Crystal	Space group	Theory	Formation energy [eV per atom]	experiment
Hf2Si2Te3S4	P-1	r2SCAN+rVV10	-0.99	-
ScZrN2	I41/amd	r2SCAN	-2.10	-
silver chromium selenide AgCrSe2	R3m	r2SCAN+rVV10	-0.57	-
yttrium nickel phosphide YNi3P3	I4/mmm	r2SCAN	-0.86	-
AgCr2As2S4	P-3m1	r2SCAN	-0.58	-
Li11N4H	P6_3mc	r2SCAN	-0.45	-
intermetallic CsPt2Sn	Pmmn	r2SCAN	-0.41	-
lutetium platinum silicide Lu2PtSi3	P6/mmm	r2SCAN	-0.99	-
(NH4)3NaSn4F12	P1	r2SCAN	-1.61	-
ordered W0.5Mo0.5NiP2	Pmmn	r2SCAN	-0.57	-
intermetallic Zr4Pt13Au3	C2/m	r2SCAN	-0.87	-
barium cadmium germanide Ba4Cd4Ge19	I-43m	r2SCAN	-0.23	-
LiBa2CaLaSi2N6	Cc	r2SCANh	-1.24	-
strontium zirconium niobium telluride SrZr2NbTe2	P4/mmm	r2SCAN+rVV10	-0.81	-
GaCrSiO5	Pnnm	r2SCAN	-2.53	-
nickel germanide Ni2Ge	C2/m	r2SCAN	-0.19	Ni2Ge (Pnma): formation enthalpy = -26.3 kcal/mol, or -0.38 eV/atom (298 K)
NaAgAl2Se4	I-4	r2SCAN+rVV10	-0.95	-
intermetallic WAl3	C2/m	r2SCAN	-0.17	-
NaZn3GaTeSe4	P2_12_12_1	r2SCAN+rVV10	-0.79	-
lithium copper antimonide LiCu4Sb	F-43m	r2SCAN	-0.12	-
Li4Zn3S5	R3m	r2SCAN	-1.22	-
lutetium protactinium oxide LuPaO4	I4_1/amd	HSE06	-3.85	-
silver chromium oxide Ag7CrO12	F-43m	r2SCAN	-0.42	-
pyrochlore Tm2Ge2O7	-	r2SCAN	-2.92	-
bismuth cobalt iridium selenide Bi2CoIrSe2	P2_12_12_1	r2SCAN+rVV10	-0.24	-
SrMn11SeS11	Cm	HSE06	-1.22	-
barium strontium iron nitride BaSr2Fe2N4	Pnnm	r2SCAN	-0.67	-
aluminum fluoride Al2F7	R3m	r2SCAN	-3.44	-
ordered In0.2Al0.8N	I-4	r2SCAN	-1.27	-
magnesium iridium germanide Mg4Ir7Ge6	Im-3m	r2SCAN	-0.48	-
Y4Ga2SiSb	Cmcm	r2SCAN	-0.92	-
calcium beryllium selenide CaBe11Se12	R-3c	HSE06	-0.56	-